Computed values

Task: estimate the DFT (r2SCAN) result for the (110) surface of Ta4W5Mo [P4/mmm] (6.8 Å film).
Answer: mean distance to the nearest neighbour 2.730 Å, distance between the film's outermost nuclei 4.518 Å and shortest distance between two atoms 2.661 Å

Task: estimate the hybrid DFT (HSE06) result for LaHfSbO6(11-20) surface [P312] (8.1 Å thick).
Answer: mean distance to the nearest neighbour 1.994 Å, distance between the film's outermost nuclei 7.123 Å and shortest distance between two atoms 1.896 Å